At the rev-vdW-DF2 level, loss of CH$_{3}$ from adsorbed AlH(CH$_{3}$)$_{2}$, giving AlH(CH$_{3}$)* and CH$_{3}$*, on Al-terminated Al$_{3}$Ta(110) already carrying 8.6 CH$_{3}$O per nm² (1.4 nm² cell) (remark: this method missed its lab check on clean surfaces' barriers; the layer has a lower arrangement that the search missed; the surface itself rearranges; the layer rearranges into a higher form than its reference, and a lower one may exist; only an estimate, as no saddle converged) shows a transition-state energy relative to the gas-phase reactant of 0.56 eV. According to RPBE//rev-vdW-DF2, the reaction SiHCl3* → SiCl3* + H* on Si-terminated Mo3Si(110) precovered with 3.0 CO per nm² (1.35 nm² cell) (remark: any barrier to entering the layer is left out) has a transition-state energy relative to the gas-phase reactant of 0.52 eV. At the RPBE//rev-vdW-DF2 level, the conversion of adsorbed NH$_{3}$ to adsorbed NH$_{2}$ plus adsorbed hydrogen on Rh(111) covered beforehand by 1.3 hfac per nm² (1.57 nm² cell, hfac: hexafluoroacetylacetonate) (remark: any barrier to entering the layer is left out) shows a transition-state energy relative to the gas-phase reactant of 0.72 eV. According to rev-vdW-DF2, the reaction SiH2Cl2* → SiH2Cl* + Cl* on Si-terminated TaSi2(10-12) precovered with 9.2 Cl per nm² (1.53 nm² cell) (remark: this method missed its lab check on clean surfaces' barriers; the layer has a lower arrangement that the search missed; the surface itself rearranges; counts from the reactant's rearranged layer; the top may be too high, as its layer is in a higher form than the reactant's; may include a further rebuilding of the surface; the layer is metastable; only an estimate, as no saddle converged) has a transition-state energy relative to the gas-phase reactant of 2.45 eV.